First-principles data

Task: estimate the PBEsol ΔSCF on r2SCAN+rVV10 geometries result for a C atom (bonded to 3 H and N; one of 8 alike) of intact adsorbed Zr(NMe2)4 on Si(100)-(2×1) with every dimer capped by one NH₂ and one H, the NH₂ groups aligned on one side of the row (coverage 0.85 per nm²) (remark: not checked against measurements).
Answer: core-level C 1s binding-energy shift (relative to C bonded to 3 H and N in gaseous Zr(NMe2)4, a mean over 8 such atoms) -1.18 eV

Task: estimate the r2SCAN ΔSCF on r2SCAN+rVV10 geometries result for a C atom (in a molecule with no bond to the surface; bonded to 3 H and N; one of 2 alike) of intact adsorbed SiH3(NMe2) on hydroxylated α-cristobalite SiO₂(101) (single silanols, 4.9 OH/nm²) (coverage 0.61 per nm²) (remark: not checked against measurements).
Answer: core-level C 1s binding-energy shift (relative to C bonded to 3 H and N in gaseous SiH3(NMe2)) -0.05 eV, initial-state part of the C 1s shift (relative to C bonded to 3 H and N in gaseous SiH3(NMe2)) 0.67 eV and final-state (screening) part of the C 1s shift (relative to C bonded to 3 H and N in gaseous SiH3(NMe2)) -0.72 eV

Task: estimate the r2SCAN ΔSCF on HSE06 geometries result for a C atom (bonded to 1 C at 1.51 Å and 3 Si at 1.95 to 1.99 Å; 1.6 Å from the defect's centre; 2.4 Å into the 4H-SiC from the interface) at a Si vacancy (charge +2; 3.8 Å into the 4H-SiC from the interface) in a stack of SiO2 on 4H-SiC(11-20) (remark: atoms' shifts narrowly missed their lab check; one small model of the interface; atoms move off their sites).
Answer: core-level C 1s binding-energy shift (relative to the same atom without the defect) 1.67 eV

Q: What does PBEsol ΔSCF on r2SCAN+rVV10 geometries give for a C atom (in CH3Zn; bonded to 3 H and Zn) of reacted ZnMe2 (split into CH3Zn (on Ge) and CH3 (on Si)) on hydrogen-passivated Si₀.₅Ge₀.₅(100)-2×1 surface (one H on each dimer atom) (coverage 0.82 per nm²) (remark: not checked against measurements; one random arrangement of the alloy; other products may be lower; a charge-transfer final state, so the main line may lie higher)?
A: The core-level C 1s binding-energy shift (relative to C bonded to 3 H and Zn in gaseous ZnMe2) is -1.04 eV.